First-principles data

chlorinated α-Al2O3(0001), with 5.1 terminal Cl and 5.1 bridging OH per nm², surface Al atom (bonded to 3 O, and to N of the adsorbate; 2.2 Å below the adsorbate-free surface's top heavy atom) beside the adsorbed product of the step O-H* + Zr(NMe2)4 → O-Zr(NMe2)3* + HNMe2, coverage 0.73 per nm² / r2SCAN on r2SCAN+rVV10 geometries (remark: the product may have lower forms) / Bader charge of Al (ground state) 2.46 e / Bader charge of Al (with the core hole, counting its charge) 2.91 e
pristine aluminum (111) substrate, surface Al atom (bonded to 8 Al, and to O of the adsorbate; 0.1 Å above the adsorbate-free surface's top heavy atom; one of 2 alike) beside the adsorbed product of the step H2O → OH* + H* (H2O dissociates at a bond to H), θ = 0.91 nm⁻² / r2SCAN on r2SCAN+rVV10 geometries (remark: the product may have lower forms) / Bader charge of Al (ground state) 0.60 e / Bader charge of Al (with the core hole, counting its charge) -0.63 e